Computed values

We ran r²SCAN+rVV10 on the etch step (*O)3Si(OH) + H2O(g) → (*O)2Si(OH)2 + *OH (H2O breaking the Si-O back bond, with a neighbouring group of the surface as the proton's relay) on α-quartz SiO2(10-10) with 7.6 vicinal silanols per nm² (lateral cell size: 1.31 nm²) and found that its length of the new Si-O bond in the product is 1.68 Å, its length of the new O-H bond in the product (shorter of two) is 0.97 Å and its length of the new O-H bond in the product (longer of two) is 0.98 Å.

We ran r²SCAN+rVV10 on the reaction NH2* + H2O2 → OOH* + NH3 (surface group's replacement) on β-Si3N4(0001) with 6.0 NH2 and 6.0 NH per nm² (1.50 nm² cell) and found that its length of the new Si-O bond in the product is 1.70 Å.